{"formula": "SiC", "sg": "#156", "xc": "HSE", "energy of formation [eV/atom]": -0.21, "experimental value": "SiC (phase not stated): formation enthalpy = -0.338 eV/atom (298 K)"}
{"formula": "YNa₃Si₆O₁₅", "sg": "#12", "xc": "r²SCAN", "energy of formation [eV/atom]": -2.98}
{"formula": "HgPdAc₂", "sg": "#38", "xc": "r²SCAN", "energy of formation [eV/atom]": -0.65}
{"formula": "WRuO₄", "sg": "#18", "xc": "r2SCAN+U", "energy of formation [eV/atom]": -1.75}
{"formula": "Be₂MoC₂", "sg": "#164", "xc": "r2SCAN+rVV10", "energy of formation [eV/atom]": -0.11}
{"formula": "Li2In3Sn3", "sg": "I-4m2", "xc": "r²SCAN", "energy of formation [eV/atom]": -0.21}
{"formula": "Ga₅Ta₁₀GeC₂", "sg": "#38", "xc": "r²SCAN", "energy of formation [eV/atom]": -0.48}
{"formula": "Ca3La2C10", "sg": "Immm", "xc": "r²SCAN", "energy of formation [eV/atom]": -0.19}
{"formula": "Ca2Zr7O16", "sg": "P1", "xc": "r²SCAN", "energy of formation [eV/atom]": -3.65}
{"formula": "ScVB₂O₆", "sg": "#148", "xc": "r²SCAN", "energy of formation [eV/atom]": -2.95}
{"formula": "Sc₂CaBC₃", "sg": "#63", "xc": "r²SCAN", "energy of formation [eV/atom]": -0.26}
{"formula": "BiBa₂O₄", "sg": "#139", "xc": "r²SCAN", "energy of formation [eV/atom]": -2.23}